HfZrInN in #13, superlattice with 2/2 periodicity; r²SCAN; E$_f$: -1.18 eV per atom
V$_3$Cr$_3$Au$_2$ in #155, superlattice with 1/1 periodicity; WC (remark: doubtful: it includes the strain energy of another functional's geometry); E$_f$: 0.11 eV per atom
Sn2Ge2SPoTe2 in Fmm2, 1 + 1 superlattice; LAK (remark: doubtful: it includes the strain energy of another functional's geometry); E$_f$: -0.03 eV per atom
Pt$_3$Au in #221; GGA-PBEsol; E$_f$: 0.06 eV per atom